Crystal, Space group, Case, Functional, ρ(300 K) [μΩ cm]
tetragonal SrZn3Si, No. 107, -, PBEsol, 13
hexagonal NiAl2, No. 189, -, r²SCAN, 17
tetragonal TiTa2Si2, No. 127, -, PBEsol, 26
trigonal MgYCu2Ga2, No. 164, -, r²SCAN, 17
rhombohedral CdB, No. 166, constrained to the MgB lattice, r²SCAN, 7
tetragonal MgSc2Zn, No. 99, -, PBEsol, 43
orthorhombic HfTaNb2C4, No. 65, -, PBEsol, 20
monoclinic IrCuAl4, No. 12, -, PBEsol, 19
cubic Sc6Al2CN, No. 225, uniaxially strained by +1.2% along [111], PBEsol, 22
hexagonal Ni3Sb, No. 194, -, r²SCAN, 17
TaTiGe2Si2, C2, -, r²SCAN, 16
tetragonal LaTaGe, No. 129, -, PBEsol, 42